Calculated properties

kesterite-type Ag2ZnGeS4 was studied in Boltzmann equation in the hybrid HSE06, where its share of the lattice thermal conductivity that is tunnelling between modes in HSE06 at 300 K equals 10.21 %, its ratio of the best direction's lattice thermal conductivity to the worst's at 300 K by the Boltzmann equation in HSE06 equals 1.14, its lattice thermal conductivity in its worst direction at 300 K by the Boltzmann equation in HSE06 equals 1.02 W/(m K), its mean width of the phonons, as a share of their frequency, in HSE06 at 300 K equals 4.0 % and its mean lattice thermal conductivity at 300 K by the Boltzmann equation in HSE06 equals 1.11 W/(m K). Ag1 Cu1 Ge1 Hg1 Te4 (space group No. 82) was studied in Boltzmann equation in the hybrid HSE06, where its share of the lattice thermal conductivity that is tunnelling between modes in HSE06 at 300 K equals 5.10 % and its mean width of the phonons, as a share of their frequency, in HSE06 at 300 K equals 4.2 %. Within Boltzmann equation in the hybrid HSE06, Magnéli phase V4O7 is found to have a share of the lattice thermal conductivity that is tunnelling between modes in HSE06 at 300 K of 5.63 % and a mean width of the phonons, as a share of their frequency, in HSE06 at 300 K of 1.3 %.